Simulation summary

Crystal	Symmetry	Method	Result
ThCe3Cs4Te8	R-3m	r²SCAN+rVV10	distance between the nearest thorium and tellurium atoms 3.17 Å; distance between the nearest cerium and tellurium atoms 3.22 Å; distance between the nearest cesium and tellurium atoms 3.78 Å
Hf4C3S	P6_3/mmc	r²SCAN	distance between the nearest hafnium and carbon atoms 2.23 Å; distance between the nearest hafnium and sulfur atoms 2.67 Å
AlBa2TeO6	R-3m	r²SCAN	distance between the nearest aluminum and oxygen atoms 1.81 Å; distance between the nearest tellurium and oxygen atoms 1.92 Å; distance between the nearest barium and oxygen atoms 2.91 Å
In8AgPt6	R-3	r²SCAN	distance between the nearest platinum and indium atoms 2.71 Å; distance between the nearest platinum and silver atoms 2.87 Å
Au6MgCa	Pmm2	r²SCAN	NN Au–Au separation 2.83 Å; distance between the nearest magnesium and gold atoms 2.90 Å; distance between the nearest calcium and gold atoms 2.96 Å
GaCu2CaF8	C2/m	r²SCAN	distance between the nearest gallium and fluorine atoms 1.89 Å; distance between the nearest copper and fluorine atoms 1.95 Å; distance between the nearest calcium and fluorine atoms 2.19 Å
KNaV4O9·2H2O	C2/c	r²SCAN+U	distance between the nearest oxygen and hydrogen atoms 0.97 Å; distance between the nearest vanadium and oxygen atoms 1.61 Å; distance between the nearest sodium and oxygen atoms 2.31 Å; distance between the nearest potassium and oxygen atoms 2.70 Å
HfPt5Zn2	I4/mmm	r²SCAN	distance between the nearest platinum and zinc atoms 2.63 Å; distance between the nearest hafnium and platinum atoms 2.84 Å; NN Pt–Pt separation 2.84 Å